First-principles data

| crystal | space group | system | theory | remark | result |
|---|---|---|---|---|---|
| TlBa2O3F | #129 | - | r²SCAN | the crystal is unstable | reaction energy for O2 evolution 2.59 eV per molecule |
| CaPtO3 | R-3 | - | vdW-DF3-opt2 | the crystal is unstable | reaction energy for O2 evolution 1.70 eV per molecule |
| Cs2KMnO4 | #11 | - | a search for the first decomposition (r²SCAN+U), in part estimated by learned potentials | - | reaction energy for O2 evolution 5.76 eV per molecule; weight fraction released as O2 in the first step 3.8 % |
| barium magnesium rhenium oxide (Ba2MgReO6) | #225 | - | r²SCAN | - | reaction energy for O2 evolution 6.76 eV per molecule; weight fraction released as O2 in the first step 8.3 % |
| ytterbium disilicate (Yb2Si2O7) | #12 | species: O2 | r²SCAN | - | reaction energy for O2 evolution 8.81 eV per molecule; weight fraction released as O2 in the first step 3.1 % |
| RaNd2FeO5 | #140 | - | r²SCAN+U | the crystal is unstable | reaction energy for O2 evolution 6.39 eV per molecule |
| silver(II) oxide (AgO) | #131 | - | r²SCAN | - | reaction energy for O2 evolution 0.34 eV per molecule; weight fraction released as O2 in the first step 6.5 % |
| LiSr3SbO6 | #167 | - | r²SCAN | - | reaction energy for O2 evolution 6.38 eV per molecule; weight fraction released as O2 in the first step 8.2 % |
| lithium nickel oxide (LiNiO2) | #12 | species: O2, start: crystal | r²SCAN | the crystal is unstable | reaction energy for O2 evolution 3.11 eV per molecule |
| Ba2ScSbO6 | #225 | - | r²SCAN | - | reaction energy for O2 evolution 6.58 eV per molecule; weight fraction released as O2 in the first step 8.9 % |
| K4LiTlO4 | #23 | - | r²SCAN | the crystal is unstable | reaction energy for O2 evolution 2.12 eV per molecule |
| Fr2KMnO4 | P21/m | - | r²SCAN+U | - | reaction energy for O2 evolution 5.86 eV per molecule; weight fraction released as O2 in the first step 2.6 % |
| Cs3CrO4F | #140 | - | r²SCAN | - | reaction energy for O2 evolution 6.31 eV per molecule; weight fraction released as O2 in the first step 2.5 % |
| YCu2O4 | #88 | - | r²SCAN | - | reaction energy for O2 evolution 2.64 eV per molecule; weight fraction released as O2 in the first step 2.9 % |
| Ba2GdTaO6 | I4/m | - | r²SCAN | - | reaction energy for O2 evolution 11.04 eV per molecule; weight fraction released as O2 in the first step 9.0 % |
| barium platinate (BaPtO3) | #194 | - | vdW-DF3-opt2 | the crystal is unstable | reaction energy for O2 evolution 2.00 eV per molecule |
| Li4MoO5 | #2 | - | r²SCAN | - | reaction energy for O2 evolution 7.14 eV per molecule; weight fraction released as O2 in the first step 7.9 % |
| strontium magnesium tungstate (Sr2MgWO6) | #12 | - | r²SCAN | - | reaction energy for O2 evolution 8.23 eV per molecule; weight fraction released as O2 in the first step 10.0 % |
| Na3BiCdO5 | P-1 | - | r²SCAN | the crystal is unstable | reaction energy for O2 evolution 2.47 eV per molecule |
| Ba3Ag2O5 | #71 | - | r²SCAN | the crystal is unstable | reaction energy for O2 evolution 1.10 eV per molecule |
| Li2NiO2F | #71 | - | r²SCAN+U | the crystal is unstable | reaction energy for O2 evolution 0.50 eV per molecule |
| Cs2NiO2 | #139 | species: O2 | r²SCAN | - | reaction energy for O2 evolution 6.17 eV per molecule; weight fraction released as O2 in the first step 3.0 % |